Calculated properties

the gas-phase ion-pair formation e⁻ + Nb(NEt2) → Nb⁻ + NEt2⁺ (rearranged) + e⁻ by B2GP-PLYP-D3(BJ)//ωB97X-D3(BJ) (remark: not checked against measurements; an atom's spin-orbit lowering may be too small) → thermochemical threshold energy at 0 K 7.94 eV
Ir (Fm-3m, no. 225), vacancy-mediated Fe diffusion, on Ir's site, paired with a vacancy of Ir by RPBE on r2SCAN geometries (remark: the same calculation in r2SCAN missed its lab check on differences between solutes) → activation energy of diffusion with equilibrium vacancies 3.78 eV, activation energy of diffusion at a fixed vacancy concentration 2.30 eV
gaseous GeH3(SH)⁻, doublet, anion of: (sulfanyl)germane by ωB97X-D3(BJ) (remark: the ion is at best metastable) → largest H-Ge-S angle 154 degrees
the gas-phase ion-pair formation e⁻ + ZrOF2 → ZrOF⁺ + F⁻ + e⁻ by B2GP-PLYP-D3(BJ)//ωB97X-D3(BJ) (remark: not checked against measurements) → thermochemical threshold energy at 0 K 10.27 eV
Al2O3, struck O lattice atom, corundum structure, bonded to 4 Al, 190-atom cell at 0 K, kicked along [1 -0.64 -0.36 -0.5], 54° from pointing at a bonded neighbour, on a line that passes 0.7 Å from the O atom 2.6 Å ahead by r2SCAN molecular dynamics (remark: this method missed its lab check in oxides; from the kinematics of one head-on collision with a free atom) → minimum Xe ion energy to give the threshold recoil (for any lasting damage) 80.3 eV, minimum electron energy to give the threshold recoil (for any lasting damage) 191 keV
gas-phase reaction GaMe3(NH3) → GaMe3 + NH3 by a collision-limit estimate on PBE0-D3(BJ) (remark: not checked against measurements) → log10 of an upper bound on the high-pressure rate constant in s⁻¹ (200 °C) 10.1, log10 of an upper bound on the high-pressure rate constant in s⁻¹ (300 °C) 11.3, log10 of an upper bound on the high-pressure rate constant in s⁻¹ (400 °C) 12.1
the gas-phase reaction GaH2(OMe) → GaH3 + HCHO by r2SCAN-D4//PBE0-D3(BJ) (remark: not checked against measurements; the saddle lies below the separated products) → activation enthalpy at 298 K (one step) 133.0 kJ/mol
cyclo[CH2CH2CH2CH2CH2CH2](ads) → cyclo[CH2CH2CH2CH2CH2CH](ads) + H(ads) on the mixed Ru/Si-terminated (110) surface of CsCl-structured RuSi by optB88-vdW//rev-vdW-DF2 (remark: not checked against measurements) → reaction energy (each species adsorbed separately) 0.51 eV
+2 charge state of the peroxide created when holes self-trap in amorphous 3:1:1 In-Ga-Zn oxide, mean over sites at the top of the valence band, Fermi level at the conduction band minimum, against the perfect film by HISS (remark: a learned potential made the glass; not checked against measurements, and a related check on crystals missed) → formation energy (charge +2) 3.66 eV
amorphous SiO2 with one OH group to six Si (modelled as Si36O75H6), reaction Si-O + HCl → Si-Cl + H-O of one molecule with one Si-O bond, at one 1.59 Å bond picked as typical, with the attacked Si bonded to 4 O, and the leaving O to 2 Si at an angle of 172° to the bond by rev-vdW-DF2 on r2SCAN+rVV10 geometries (remark: the same calculation in r2SCAN+rVV10 missed its lab check on reaction energies; the glass is a bond-switching model; the attacked bond doesn't fully break) → reaction energy (from the free gas and the empty glass, negative if favourable) 1.04 eV
amorphous 5:1:3 indium-gallium-zinc oxide, In atom (bonded to 6 O at 2.11 to 2.26 Å), defect-free, quenched sample 1 by r2SCAN with semicore states (remark: such values missed their lab check, which had only other elements; a learned potential made the glass) → quadrupole coupling C_Q of ¹¹⁵In 70 MHz
Ru (P63/mmc, no. 194), freestanding 0.64-nm-thick (0001)-oriented thin film, 3 atomic layers, with 7.9 N atoms/nm² adsorbed in an ordered layer on the top face, 300 K, current along [1-100] by RPBE on rescaled r2SCAN geometries (remark: not checked against measurements) → ballistic conductance per width 12.3 G₀/nm, ballistic conductance per cross-sectional area 1.47 ×10¹⁵ S/m², ratio to the bulk's ballistic conductance per area 1.07, ratio to the bulk's conductivity (at the same constant relaxation time) 0.610, ratio to the clean film's ballistic conductance (along the same crystal direction) 0.940
gaseous SiI(NMe2), name: (dimethylamido)iodosilicon by ωB97M-V without VV10//ωB97X-D3(BJ) (remark: not checked against measurements) → mean static electronic polarizability 15.4 Å³
hydroxylated monoclinic ZrO2(-111), with 4.5 bridging OH per nm², carrying the product of O-H* + Ru(tmm)(CO)3 → O-Ru(CO)3(tmm·H)*, reaction Ru(CO)3(tmm·H)* + H2 → Ru(CO)2(tmm·H)(H2)* + CO, 1.33 nm² cell, gas at 10 Pa by transition-state theory on HSE06-D3(BJ)//r2SCAN+rVV10 (remark: not checked against measurements; a lower path may exist; the ligand could probably leave far faster unaided) → Arrhenius activation energy of the reaction from the adsorbed state (250 °C) 0.97 eV, log10 of the rate constant of the reaction from the adsorbed state in s⁻¹ (250 °C) 4.8, log10 of the reverse rate constant in s⁻¹ (250 °C) 11.6, log10 of the reaction probability per collision (250 °C) -8.7
isolated neutral Ne–I atom pair, lowest electronic state found, relative to the separate atoms by scalar-relativistic ωB97M-V (remark: not checked against measurements) → interaction energy (1.1 Å apart) 58.06 eV, interaction energy (1.2 Å apart) 37.70 eV, interaction energy (1.3 Å apart) 25.14 eV, interaction energy (1.4 Å apart) 17.20 eV, interaction energy (1.5 Å apart) 12.02 eV, interaction energy (1.6 Å apart) 8.508 eV
step in which adsorbed C2H2 and adsorbed O react to give adsorbed CHC and adsorbed OH on Ni(111) by harmonic transition-state theory on RPBE//rev-vdW-DF2 → log10 of the forward rate constant in s⁻¹ (200 °C, per site at unit coverages) -2.3, log10 of the forward rate constant in s⁻¹ (300 °C, per site at unit coverages) 0.5, log10 of the forward rate constant in s⁻¹ (400 °C, per site at unit coverages) 2.5, log10 of the backward rate constant in s⁻¹ (300 °C, per site at unit coverages) 5.0
InGaZnO4 (P2/m, no. 10), Li_Zn-F_O complex, Ga and Zn ordered in rows, charge +1, spin 1/2, on the O site with 3 In and 1 Zn at a mean 2.12 Å, about Cs symmetry, nucleus: In with 6 O at 2.14 to 2.24 Å, 4.58 Å from the atom with the most spin, mean of 2 alike by r2SCAN on HSE06 geometries (remark: the isotropic part lacks core polarization) → isotropic ¹¹⁵In hyperfine coupling a -25.4 MHz, axial ¹¹⁵In hyperfine coupling b (A∥ = a + 2b) 0.46 MHz
As dangling bond (backed by one Al, one Ga and one In) near the interface of Al2O3 on As-terminated In0.5Ga0.5As(001), 0.8 Å into the In0.5Ga0.5As from interface 2, the lower As-terminated (001) face of In0.5Ga0.5As against Al2O3, Fermi level at the VBM of In0.5Ga0.5As, against H2 molecules by HISS (remark: one site in one model; not checked against measurements) → formation energy from the H-passivated site (charge -1) 0.89 eV
atomic F on the Si-terminated C54-TiSi2(111) surface, axes a < b < c, the most weakly bound atom of an adsorbed layer of 4.4 F atoms/nm² (3 per cell), with the others left on the surface, most stable site by rev-vdW-DF2 (remark: the clean surface is partly reconstructed; metastable, as a structure with another adatom moved lies lower) → vibrational frequency of F in the fixed host (lowest of three modes) 46 cm⁻¹, vibrational frequency of F in the fixed host (middle of three modes) 107 cm⁻¹, vibrational frequency of F in the fixed host (highest of three modes) 601 cm⁻¹
oxygen vacancy (V_O) close to the interface between amorphous SiO2 and amorphous InGaZnO4, 3.1 Å into the amorphous InGaZnO4 from interface 2, total charge 0, reaction: the O vacancy + H2 → 2 H on its cations by RPBE (remark: one path at one site in one model; an end point may not be fully relaxed; more than one step, with one saddle converged; the path dips below its start; the reactants have a lower arrangement; not checked against measurements) → forward barrier 0.14 eV
H atom transfer from adsorbed SiHI to the Si-terminated Mo3Si(110) surface, leaving SiI* by harmonic transition-state theory on optB88-vdW//rev-vdW-DF2 (remark: the same calculation in rev-vdW-DF2 missed its lab check on barriers) → log10 of the forward rate constant in s⁻¹ (200 °C) 9.2, log10 of the forward rate constant in s⁻¹ (300 °C) 9.8, log10 of the forward rate constant in s⁻¹ (400 °C) 10.3
gas-phase dissociative electron attachment e⁻ + HfMe(NMe2)2 → HfMe(NMe2) + NMe2⁻ by PBE0-D3(BJ)//ωB97X-D3(BJ) (remark: not checked against measurements; the spin-orbit correction may lower a closed shell slightly too much) → thermochemical threshold energy at 0 K 3.51 eV
charge-compensated Al-doped tetragonal Hf0.5Zr0.5O2 (P42/nmc) with Al on 6.25% of cation sites and vacancies on 1.56% of O sites, clamped to the polar phase's (001) plane at -1% biaxial strain, in its own lowest orientation, one quasi-random Hf15Zr15Al2O63 cell by DFT-LDA (remark: the same calculation in r2SCAN+rVV10 missed its lab check) → energy relative to the polar Pca21 film 5.3 meV per formula unit
amorphous 3:1:2 indium-gallium-zinc oxide, O atom (bonded to 1 Ga and 3 Zn; to 1 Ga and 2 Zn without the defect; 3.69 Å from the defect) at an O vacancy holding one H (charge +1; as H on metal; the missing O was bonded to 1 In and 3 Zn; nearest metals Zn at 2.0 Å, In at 2.1 Å, Zn at 2.4 Å, Zn at 2.5 Å and Zn at 3.4 Å) by HSE06 on r2SCAN geometries (remark: such values missed their lab check; a learned potential made the glass) → quadrupole coupling C_Q of ¹⁷O 5.29 MHz